r2SCAN meta-GGA gives an O atom (neighbours Zn at 1.93 Å (which has 4 O), Zn at 1.97 Å (3 O), In at 2.01 Å (4 O); 2.52 Å from the defect) at an O vacancy holding one H (charge -1; as H on metal; the missing O was bonded to 2 In, 1 Ga and 1 Zn; nearest metals Zn at 1.8 Å, In at 1.8 Å, Ga at 1.9 Å, In at 2.7 Å and Ga at 3.3 Å) in amorphous InGaZnO4 cooled from the melt at 270 K/ps (remark: such values missed their lab check; a learned potential made the glass; it may ionize in a larger cell; metals trap two of the electrons, and in HSE06 such forms are almost never as stable as charge +1; includes a lasting rearrangement of the glass; the sign means little, as η is near 1) a ¹⁷O quadrupolar coupling constant C_Q of 4.67 MHz and an EFG tensor asymmetry of 0.92.